Computed values

compound & system & functional & remark & result \\
\hline
non-crystalline InGaZnO4 & O atom (bonded to 3 In at 2.05 to 2.15 Å), quenched structure 4, no defects & r²SCAN & such values missed their lab check; a learned potential made the glass & oxygen-17 quadrupolar coupling C_Q 4.75 MHz; asymmetry parameter of the nuclear quadrupole interaction 0.27 \\
a-InGaO (In:Ga = 1:1) & O atom (bonded to 3 Ga; 3.35 Å from the defect) at interstitial H (charge +1; as a hydroxyl; nearest metals Ga at 2.3 Å, Ga at 2.3 Å, Ga at 2.5 Å, Ga at 2.9 Å and In at 3.2 Å) & HSE06 on r²SCAN geometries & such values missed their lab check; a learned potential made the glass & oxygen-17 quadrupolar coupling C_Q 5.75 MHz \\
amorphous Ga-Zn oxide (Ga:Zn = 1:5) & O atom (bonded to 2 Ga and 1 Zn; 3.24 Å from the defect) at interstitial H (charge +1; as a hydroxyl; nearest metals Ga at 2.3 Å, Zn at 2.6 Å, Ga at 2.7 Å, Zn at 2.9 Å and Zn at 3.1 Å) & HSE06 on r²SCAN geometries & such values missed their lab check; a learned potential made the glass & oxygen-17 quadrupolar coupling C_Q 5.60 MHz \\
amorphous Ga2O3 & O atom (bonded to 3 Ga at 1.84 to 1.92 Å) (the highest in coupling of 3 such), defect-free, quenched sample 4 & HSE06 on r²SCAN geometries & such values missed their lab check; a learned potential made the glass & oxygen-17 quadrupolar coupling C_Q 6.34 MHz \\
amorphous In-Ga-Zn-O (In:Ga:Zn = 4:2:3) & O atom (bonded to 2 In and 2 Zn at 1.93 to 2.24 Å), quenched structure 2, no defects & HSE06 on r²SCAN geometries & such values missed their lab check; a learned potential made the glass; the sign means little, as η is near 1 & oxygen-17 quadrupolar coupling C_Q -2.18 MHz \\
amorphous In-Ga-Zn-O (In:Ga:Zn = 2:2:1) & O atom (bonded to 2 In and 2 Ga; 3.67 Å from the defect) at interstitial H (charge -1; as H on metal; nearest metals Ga at 1.8 Å, In at 2.0 Å, In at 2.7 Å, In at 3.0 Å and Ga at 3.0 Å) & r²SCAN & such values missed their lab check; a learned potential made the glass; usually not the lowest form at this charge & oxygen-17 quadrupolar coupling C_Q -2.46 MHz; asymmetry parameter of the nuclear quadrupole interaction 0.43 \\
amorphous In-Ga-Zn oxide (In:Ga:Zn = 10:1:1) & O atom (bonded to 4 In; to 3 In and 1 Zn without the defect; 2.72 Å from the defect) at interstitial H (charge -1; as a hydroxyl; nearest metals In at 2.6 Å, Ga at 2.6 Å, Ga at 2.8 Å, In at 2.8 Å and In at 3.1 Å) & LAK on r²SCAN geometries & such values missed their lab check; a learned potential made the glass; it may ionize in a larger cell; metals trap two of the electrons, and in HSE06 such forms are almost never as stable as charge +1; includes a lasting rearrangement of the glass & oxygen-17 quadrupolar coupling C_Q 2.89 MHz \\
amorphous In-Zn oxide (In:Zn = 1:3) & O atom (bonded to 2 In and 2 Zn; 3.89 Å from the defect) at interstitial H (charge +1; as a hydroxyl; nearest metals Zn at 2.3 Å, Zn at 2.4 Å, Zn at 2.5 Å, Zn at 2.6 Å and Zn at 2.7 Å) & HSE06 on r²SCAN geometries & such values missed their lab check; a learned potential made the glass & oxygen-17 quadrupolar coupling C_Q 2.58 MHz \\
amorphous In2O3 & O atom (bonded to 3 In at 2.05 to 2.15 Å), defect-free, quenched sample 2 & r²SCAN with semicore states & such values missed their lab check; a learned potential made the glass & oxygen-17 quadrupolar coupling C_Q -3.73 MHz \\
amorphous In-Ga-Zn-O (In:Ga:Zn = 3:1:1) & O atom (bonded to 2 In and 1 Ga; 2.78 Å from the defect) at interstitial H (charge +1; as a hydroxyl; nearest metals Zn at 2.4 Å, In at 2.6 Å, Ga at 2.7 Å, In at 3.1 Å and In at 3.1 Å) & r²SCAN & such values missed their lab check; a learned potential made the glass & oxygen-17 quadrupolar coupling C_Q 3.58 MHz; asymmetry parameter of the nuclear quadrupole interaction 0.69 \\
a-InGaO (In:Ga = 3:1) & O atom (bonded to 2 In and 1 Ga at 1.85 to 2.14 Å), quenched structure 1, no defects & r²SCAN with semicore states & such values missed their lab check; a learned potential made the glass & oxygen-17 quadrupolar coupling C_Q 6.09 MHz \\
a-InGaO (In:Ga = 1:5) & O atom (bonded to 3 Ga at 1.85 to 2.06 Å), quenched structure 2, no defects & r²SCAN & such values missed their lab check; a learned potential made the glass & oxygen-17 quadrupolar coupling C_Q 3.24 MHz; asymmetry parameter of the nuclear quadrupole interaction 0.77 \\